Calculations on the Σ5 (210)[001] symmetric tilt GB in CsCl-type NiAl with P on Ni sites (solute coverage of 5.45 nm⁻²) with r²SCAN (remark: the solute changed the boundary's structure) yield a shortest phosphorus-nickel distance of 2.18 Å, a shortest phosphorus-aluminum distance of 2.31 Å, a Q_Bader of solute P of -1.51 e and an extra boundary-normal displacement of the grains compared with the clean boundary (positive = expansion) of 0.35 Å.